Calculated properties

| Formula | Symmetry | System | Method | Remark | Result |
|---|---|---|---|---|---|
| Hf2CoGe | P21/m | - | HISS | - | electronic density of states near the Fermi level (within about 0.2 eV) 0.541 states/eV per atom |
| Sc<sub>2</sub>MnCuSn<sub>4</sub> | Amm2, no. 38 | on the lattice of Sc2MnCuGa4 | v2-sregTM | - | electronic density of states near the Fermi level (within about 0.2 eV) 0.410 states/eV per atom |
| IrCu2Al3 | P-3m1 | - | LDA+SOC | - | electronic density of states near the Fermi level (within about 0.2 eV) 0.271 states/eV per atom |
| Pt3Ag5 | Cmmm | +6.75% shear strain between [100] and [010] | TM | - | electronic density of states near the Fermi level (within about 0.2 eV) 0.462 states/eV per atom |
| Cs<sub>2</sub>TaCl<sub>4</sub>I<sub>2</sub> | I4/mmm, no. 139 | - | OFR2 | - | electronic density of states near the Fermi level (within about 0.2 eV) 1.062 states/eV per atom |
| Zr<sub>2</sub>Sn | P4/nmm, no. 129 | on the lattice of Zr2Ge | DFT-r2SCAN | - | electronic density of states near the Fermi level (within about 0.2 eV) 0.597 states/eV per atom; isotropic shear modulus μ (Hill approximation) 43.39 GPa; isotropic Young's modulus in the Voigt–Reuss–Hill (VRH) scheme 120.1 GPa; single-crystal elastic constant C11 186.9 GPa; single-crystal elastic constant C12 173.0 GPa; single-crystal elastic constant C13 131.6 GPa |
| Fe<sub>6</sub>GaGe | P-6m2, no. 187 | -2% biaxial strain in the (0001) plane | DFT-PBEsol | - | electronic density of states near the Fermi level (within about 0.2 eV) 0.780 states/eV per atom; spin polarization near the Fermi level 0.64 %; maximum spin magnetic moment on a single atom 2.054 Bohr magnetons; strain energy E<sub>s</sub> 12.25 meV atom⁻¹; average in-plane normal stress (+ tensile, − compressive) -8.335 GPa |
| HfV<sub>2</sub>C<sub>2</sub> | R-3m, no. 166 | - | DFT-r2SCAN | - | electronic density of states near the Fermi level (within about 0.2 eV) 0.381 states/eV per atom |
| Ga<sub>4</sub>BN<sub>2</sub>As<sub>3</sub> | R3m, no. 160 | on the lattice of Ga4BN2P3 | DFT-PBEsol | - | electronic density of states near the Fermi level (within about 0.2 eV) 0.186 states/eV per atom |
| RhCo4 | I4/m | - | DFT-PBEsol | doubtful | electronic density of states near the Fermi level (within about 0.2 eV) 1.311 states/eV per atom; spin polarization near the Fermi level -50.49 % |
| HfCo<sub>4</sub>Zn<sub>2</sub>Ge | P4/mmm, no. 123 | on the lattice of HfRu4Zn2Ge | DFT-r2SCAN | - | electronic density of states near the Fermi level (within about 0.2 eV) 0.689 states/eV per atom; spin polarization near the Fermi level -25.28 %; maximum spin magnetic moment on a single atom 0.984 Bohr magnetons |
| MgIrRhAl | F-43m, no. 216 | +1% biaxial strain in the (001) plane | DFT-PBEsol | - | electronic density of states near the Fermi level (within about 0.2 eV) 0.267 states/eV per atom; average v<sub>F</sub> 9.224 10⁵ m/s; strain energy E<sub>s</sub> 2.836 meV atom⁻¹; average in-plane normal stress (+ tensile, − compressive) 3.372 GPa |
| Ti<sub>4</sub>FeRh | P4/mmm, no. 123 | - | WC | - | electronic density of states near the Fermi level (within about 0.2 eV) 0.857 states/eV per atom |
| TaCu<sub>5</sub> | P-62m, no. 189 | +3% uniaxial strain along [0001] | TM | - | electronic density of states near the Fermi level (within about 0.2 eV) 0.393 states/eV per atom |
| Ta<sub>3</sub>W<sub>2</sub>Mo<sub>3</sub> | Pmmm, no. 47 | +2% biaxial strain in the (001) plane, other dimensions held | rev-vdW-DF2 | - | electronic density of states near the Fermi level (within about 0.2 eV) 0.534 states/eV per atom; strain energy E<sub>s</sub> 23.45 meV atom⁻¹; average in-plane normal stress (+ tensile, − compressive) 11.13 GPa |
| ordered GaAs<sub>0.4</sub>Sb<sub>0.6</sub> | R3m, no. 160 | +1.5% biaxial strain in the (0001) plane | r²SCAN+D3(BJ) | - | electronic density of states near the Fermi level (within about 0.2 eV) 0.029 states/eV per atom |